Within BLYP+U, sodium lutetium selenide (NaLuSe2) (R-3m, no. 166) is found to have a volume of 26 Å³/atom.
Within CHGNet 0.3.0 (machine-learned potential), the Ta-Li compound Ta2Li (P21/m, no. 11) (at 15 GPa) (remark: doubtful: it relaxed to a cell whose proportions differ from the given one's by over 8%) is found to have a volume of 15 Å³/atom.
Fe9Ge (C2/m) (at 20 GPa) was studied in GGA-PBEsol, where its volume equals 10 Å³/atom.
Within DFT-LDA, nickel tungsten selenide (NiWSe4) (P2/c, no. 13) is found to have a volume of 18 Å³/atom.
the Ta-W-Mo compound TaW3Mo4 (Pmmm, no. 47) (-1.5% biaxial strain in the (100) plane) was studied in HSE, where its volume equals 16 Å³/atom.
Within HSE, Zr2Ta2CN (P2/m, no. 10) is found to have a volume of 15 Å³/atom.
Within GGA-PBEsol, the Ca-Ag-Ga compound CaAg2Ga3 (P6/mmm, no. 191) is found to have a volume of 19 Å³/atom.
Within HSE, YCuOSe (P4/nmm, no. 129) is found to have a volume of 16 Å³/atom.